{"formula": "CuPt-ordered GaAlAs2", "sg": "R3m", "case": "(11-20) surface, 8.0 Å film", "xc": "HSE06@PBE", "ionisation energy [eV]": 5.52}